Simulation summary

1. barium palladium indium germanide BaPd2InGe (space group #129), (1 0 0)-oriented surface, thickness t = 9.0 Å: DFT-LDA (remark: doubtful: it includes the strain energy of another functional's geometry) surface energy γ 1.02 J/m^2
2. intermetallic Pd2Ag7 (space group #162): r²SCAN volume 16.6 Å³ per atom
3. L12 AuCu3 (space group #221), indium at the gold position, substitution level 1/8: DFT-LDA (remark: doubtful: it includes the strain energy of another functional's geometry) energy of substitution 0.41 eV
4. platinum palladium nickel silicide Pt3PdNi2Si6 (space group #25): optB86b-vdW density of electronic states g(E) within roughly 0.4 eV on either side of the Fermi level 0.274 states/eV per atom
5. intermetallic Sr5Ag2In (space group #69), lanthanum at the strontium position (9-fold site), substitution level 1/20: r²SCAN energy of substitution 0.33 eV
6. iridium nickel antimonide IrNi2Sb6 (space group #162): GGA-PBEsol density of electronic states g(E) within roughly 0.2 eV on either side of the Fermi level 0.312 states/eV per atom, GH 68.60 GPa, E_Hill 170.5 GPa, elastic stiffness c11 207.9 GPa, elastic stiffness c12 73.05 GPa, elastic stiffness c13 74.61 GPa
7. Mg3CdZn2S6 (space group Cm), neutral Zn-on-Mg antisite (site 3 of 3), 36-atom cell: HSE theoretical largest energy gap near the Fermi level 3.287 eV, theoretical E_gap (HOMO-LUMO) 3.287 eV
8. potassium manganese chloride KMnCl3 (space group #127), (1 0 1)-oriented surface, thickness t = 8.1 Å: SCAN+rVV10 (remark: not the ground state; doubtful: it includes the strain energy of another functional's geometry) surface energy γ 0.30 J/m^2